{"formula": "W", "sg": "Im3̄m, cubic", "case": "diffusion of W-site Ti via W vacancies, path: the lowest for long-range travel", "xc": "PBEsol", "remark": "a rival form or path lies close; this method missed its lab check", "migration barrier at a hydrostatic volumetric strain of -1.5% [eV]": 1.818, "migration barrier at a hydrostatic volumetric strain of +1.5% [eV]": 1.756, "diffusion barrier with -2% equibiaxial strain applied in the (110) plane (most favourable orientation) [eV]": 1.717, "diffusion barrier with +2% equibiaxial strain applied in the (110) plane (most favourable orientation) [eV]": 1.634, "minimum hopping barrier among orientations at ε = -1% under uniaxial stress σ ∥ [100] [eV]": 1.784, "minimum hopping barrier among orientations at ε = +1% under uniaxial stress σ ∥ [100] [eV]": 1.769}
{"formula": "bixbyite In₂O₃", "sg": "Ia3̄, cubic", "case": "S substitutional on O, charge 0", "xc": "r2SCAN", "remark": "such values missed their lab check", "O 1s binding energy shift from the defect-free crystal in the initial-state approximation, for one atom 3.4 Å from the defect centre (lower value of 2 site types at this distance) [eV]": -0.03, "O 1s BE shift vs. defect-free bulk in the initial-state approximation (single atom 3.4 Å from the defect centre, higher-valued of 2 environments at this distance) [eV]": 0.05, "O 1s binding-energy shift from the defect-free crystal in the initial-state approximation (average of 2 atoms 3.6 Å from the defect center) [eV]": 0.05, "initial-state O 1s core-level shift ΔE_B with respect to the perfect crystal for the atom at 4.3 Å from the defect centre [eV]": 0.21, "initial-state O 1s core-level shift ΔE_B with respect to the perfect crystal for the atom at 4.4 Å from the defect centre [eV]": 0.18, "initial-state O 1s core-level shift ΔE_B with respect to the perfect crystal for the atom at 4.5 Å from the defect centre [eV]": 0.20}
{"formula": "wurtzite AlN:Mg,Zr (12.5 cation% Mg, 12.5 cation% Zr, dopants filling adjacent basal cation planes sequentially)", "case": "stress-free, Al36Mg6Zr6N48 cell, single domain", "xc": "r2SCAN+rVV10", "remark": "not checked against measurements", "piezoelectric constant e33 [C m⁻²]": 1.32, "piezoelectric constant e31 [C m⁻²]": -0.48, "piezoelectric constant e15 [C m⁻²]": -0.48, "e31,f [C m⁻²]": -0.95}
{"formula": "gas-phase ion-pair formation e⁻ + AlCpCl → AlCp⁺ + Cl⁻ + e⁻", "xc": "r2SCAN-D4//ωB97X-D3(BJ)", "remark": "not checked against measurements", "thermodynamic energy threshold E_thr at 0 K [eV]": 6.84}